Calculated properties

ordered In0.25Ga0.75S [P3m1], point defect Zn_Ga (site 1 of 3), 1 in every 12 substituted by DFT-LDA (remark: doubtful) → net spin magnetic moment per cell 0.473 μ_B, maximum local spin moment 0.086 μ_B
wurtzite GaN [P63mc], Mn substituting for Ga, 1 in 18 by SCAN (remark: doubtful) → net spin magnetic moment per cell 4 μ_B
potassium aluminum molybdate (KAlMo2O8) [P-3m1], neutral point defect Mo_i, supercell size: 36 atoms by AM05 → net spin magnetic moment per cell 2 μ_B, maximum local spin moment 0.998 μ_B
spinel hafnium(IV) nitride, neutral point defect Va_Hf (6-fold site), supercell size: 28 atoms by r²SCAN (remark: doubtful: the moment doesn't fit the electron count, so bands are partly filled on this k-mesh) → net spin magnetic moment per cell 3.893 μ_B, maximum local spin moment 0.373 μ_B